Computed values

With scalar-relativistic PBE0, we obtain for an isolated pair of neutral Li and Zn atoms (lowest electronic state found, relative to the separate atoms) (remark: not checked against measurements) a two-body interaction energy at 0.3 Å separation of 750.0 eV, a two-body interaction energy at 0.35 Å separation of 512.7 eV, a two-body interaction energy at 0.4 Å separation of 366.4 eV, a two-body interaction energy at 0.45 Å separation of 271.0 eV, a two-body interaction energy at 0.5 Å separation of 205.1 eV and a two-body interaction energy at 0.6 Å separation of 120.8 eV.